Computed values

DFT (PBEsol) predicts that a (100)-oriented surface of RbO8 in No. 12 (14.0 Å film) has a mean NN distance of 1.418 Å, a film thickness measured between the outermost atomic centers of 14.26 Å and a minimum distance between any two atoms of 1.220 Å.
DFT (r2SCAN) gives a (010)-oriented surface of Sc5Se4S in No. 71 (8.0 Å film) a mean NN distance of 2.606 Å, a film thickness measured between the outermost atomic centers of 5.857 Å and a minimum distance between any two atoms of 2.420 Å.
DFT (r2SCAN) predicts that a (11-20)-oriented surface of HfAuAl in No. 187 (6.6 Å film) has a mean NN distance of 2.681 Å, a film thickness measured between the outermost atomic centers of 4.800 Å and a minimum distance between any two atoms of 2.520 Å.
DFT (r2SCAN) predicts that a (100)-oriented surface of SrZnBiSb in No. 139 (11.2 Å film) has a mean NN distance of 2.986 Å, a film thickness measured between the outermost atomic centers of 9.691 Å and a minimum distance between any two atoms of 2.616 Å.
DFT (PBEsol) predicts that the (111) surface of MnSb2 in Pa-3 (3.7 Å film) has a mean NN distance of 2.795 Å, a film thickness measured between the outermost atomic centers of 1.828 Å and a minimum distance between any two atoms of 2.795 Å.
DFT (r2SCAN) predicts that a (110)-oriented surface of Zr2NbAg in No. 123 (4.8 Å film) has a mean NN distance of 2.771 Å, a film thickness measured between the outermost atomic centers of 2.529 Å and a minimum distance between any two atoms of 2.730 Å.
DFT (PBEsol) predicts that a (110)-oriented surface of V3Mn2Co in No. 123 (4.0 Å film) has a mean NN distance of 2.280 Å, a film thickness measured between the outermost atomic centers of 1.963 Å and a minimum distance between any two atoms of 2.267 Å.
DFT (r2SCAN) gives a (110)-oriented surface of Y2ZnAl in No. 225 (5.0 Å film) a mean NN distance of 3.004 Å, a film thickness measured between the outermost atomic centers of 2.883 Å and a minimum distance between any two atoms of 2.973 Å.
DFT (PBEsol) predicts that the (100) surface of CeRh2Sn2 in P4/nmm (6.6 Å film) has a mean NN distance of 2.628 Å, a film thickness measured between the outermost atomic centers of 4.872 Å and a minimum distance between any two atoms of 2.529 Å.
DFT (PBEsol) predicts that a (110) thin film of AuZn2Ga (about 7 Å thick, with Ag for the outermost Au) has a mean NN distance of 2.587 Å, a vertical height h between the lowest and highest atoms of 4.993 Å and a nearest-neighbour distance from a substitution site to the rest of the slab of 2.590 Å.
DFT (r2SCAN) gives the (100) surface of YbRu2Ge2 in I4/mmm (4.2 Å film) a mean NN distance of 2.532 Å, a film thickness measured between the outermost atomic centers of 2.851 Å and a minimum distance between any two atoms of 2.457 Å.
DFT (PBEsol) predicts that a (10-11)-oriented surface of Sc4Pt2Ag in No. 166 (3.9 Å film) has a mean NN distance of 2.617 Å, a film thickness measured between the outermost atomic centers of 3.189 Å and a minimum distance between any two atoms of 2.559 Å.
DFT (r2SCAN) gives a (001)-oriented surface of YCu4P2 in No. 136 (7.5 Å film) a mean NN distance of 2.365 Å, a film thickness measured between the outermost atomic centers of 5.774 Å and a minimum distance between any two atoms of 2.280 Å.
hybrid DFT (HSE06) gives a (11-20)-oriented surface of BiInO3 in No. 161 (8.8 Å film) a mean NN distance of 2.094 Å, a film thickness measured between the outermost atomic centers of 7.978 Å and a minimum distance between any two atoms of 2.034 Å.
DFT (r2SCAN) predicts that the (110) surface of TiNbMnRu in P4mm (10.7 Å film) has a mean NN distance of 2.548 Å, a film thickness measured between the outermost atomic centers of 8.765 Å and a minimum distance between any two atoms of 2.395 Å.
DFT (PBEsol) predicts that a (001) thin film of MgPd2As (about 8 Å thick (on the ordered crystal's own axes), with Cd for the outermost Mg) has a mean NN distance of 2.532 Å, a vertical height h between the lowest and highest atoms of 7.292 Å and a nearest-neighbour distance from a substitution site to the rest of the slab of 2.791 Å.
DFT (r2SCAN) predicts that a (110)-oriented surface of Sc2HfPd3Ge3 in No. 38 (7.3 Å film) has a mean NN distance of 2.567 Å, a film thickness measured between the outermost atomic centers of 7.097 Å and a minimum distance between any two atoms of 2.414 Å.
DFT (r2SCAN) gives the (010) surface of NbWAl6 in C2/m (5.8 Å film) a mean NN distance of 2.642 Å, a film thickness measured between the outermost atomic centers of 3.888 Å and a minimum distance between any two atoms of 2.564 Å.
DFT (r2SCAN) gives a (10-10)-oriented surface of Al5Si in No. 189 (4.2 Å film) a mean NN distance of 2.661 Å, a film thickness measured between the outermost atomic centers of 2.781 Å and a minimum distance between any two atoms of 2.655 Å.
DFT (r2SCAN) gives a (0001)-oriented surface of RhCu3Ga3 in No. 176 (4.1 Å film) a mean NN distance of 2.507 Å, a film thickness measured between the outermost atomic centers of 2.510 Å and a minimum distance between any two atoms of 2.505 Å.
hybrid DFT (HSE06) predicts that the (100) surface of Sr2TiPtO6 in I4/m (5.5 Å film) has a mean NN distance of 1.962 Å, a film thickness measured between the outermost atomic centers of 5.003 Å and a minimum distance between any two atoms of 1.727 Å.
DFT (r2SCAN) predicts that a (10-10)-oriented surface of Y3RhAl3Sn2 in No. 189 (6.2 Å film) has a mean NN distance of 2.781 Å, a film thickness measured between the outermost atomic centers of 4.811 Å and a minimum distance between any two atoms of 2.630 Å.
hybrid DFT (HSE06) predicts that a (010)-oriented surface of BeZn2S3 in No. 44 (16.5 Å film) has a mean NN distance of 2.180 Å, a film thickness measured between the outermost atomic centers of 14.78 Å and a minimum distance between any two atoms of 2.079 Å.
DFT (PBEsol) predicts that a (110)-oriented surface of MnFe3Co in No. 44 (7.9 Å film) (remark: doubtful) has a mean NN distance of 2.373 Å, a film thickness measured between the outermost atomic centers of 5.934 Å and a minimum distance between any two atoms of 2.333 Å.